First-principles data

PET-OMat-S (machine-learned potential) run on tetragonal InGa₂P₃ [#119] (remark: without LO-TO splitting) finished: highest zone-center phonon = 346 cm⁻¹
DFT-PBEsol run on triclinic HgGaAlS₃Se [#1], ε_biax = -2% in the (010) plane finished: lowest optical phonon at the zone centre (negative if imaginary) = 52.75 cm⁻¹, mean electronic relative permittivity = 7.072, long-wavelength refractive index (mean over directions) = 2.659
DFT-PBEsol run on B2 ruthenium aluminide, ε_biax = +1.5% in the (110) plane (remark: without LO-TO splitting) finished: highest zone-center phonon = 325 cm⁻¹
SOGGA run on monoclinic InGa₂BSb₃P [#8], ε_biax = +2% in the (010) plane finished: mean in-plane stress, positive in tension = 2.333 GPa
M06-2X run on monoclinic Cu₂CdSnS₂Se₂ [#5], ε_biax = -0.75% in the (001) plane finished: theoretical band gap = 3.69 eV
PET-OMat-S (machine-learned potential) run on monoclinic Ag₂HgSiSe₃Te [#8] finished: formation energy = -0.22 eV per atom
DFT (r2SCAN) run on trigonal RuCoPbO₆ [#149], P = 6 GPa finished: lowest optical phonon at the zone centre (negative if imaginary) = 106.0 cm⁻¹
DFT-PBEsol run on rhombohedral Cd₃Be₂S₄Se [#160] (remark: without LO-TO splitting) finished: highest zone-center phonon = 619 cm⁻¹